First-principles data

Within transition-state theory on optB88-vdW//r²SCAN+rVV10, tetrakis(dimethylamido)hafnium adsorbed on a full inhibitor layer of methoxytrimethylsilane (bound by SiMe3(OMe) → SiC4H11O* + ½ H2; 2.7 per nm²) on clean W(110) (1.48 nm² periodic slab model) (remark: not checked against measurements; with estimated vibrations) is found to have a base-10 logarithm of the rate constant for desorption of the intact molecule in s⁻¹ at 150 °C of 10.9 and a base-10 logarithm of the rate constant for desorption of the intact molecule in s⁻¹ at 250 °C of 12.5.
The Li interstitial (Li_i) in 4H-silicon carbide [P6_3mc, No. 186] (polytype 4H, defect charge +1, defect conc. 1E20/cm3, excl. free-carrier scattering) was studied in r²SCAN + T-matrix and Boltzmann transport (remark: this method missed its lab check on dopants that give free carriers; the defect's scattering is probably a little low), where its avg. phonon-defect scattering rate (ΔIFC only, f = 2 THz) equals 0.034 ns⁻¹, its avg. phonon-defect scattering rate (ΔIFC only, f = 3 THz) equals 0.16 ns⁻¹, its avg. phonon-defect scattering rate (ΔIFC only, f = 4 THz) equals 0.51 ns⁻¹, its avg. phonon-defect scattering rate (ΔIFC only, f = 6 THz) equals 2.8 ns⁻¹, its avg. phonon-defect scattering rate (ΔIFC only, f = 8 THz) equals 15 ns⁻¹ and its avg. phonon-defect scattering rate (ΔIFC only, f = 12 THz) equals 60 ns⁻¹.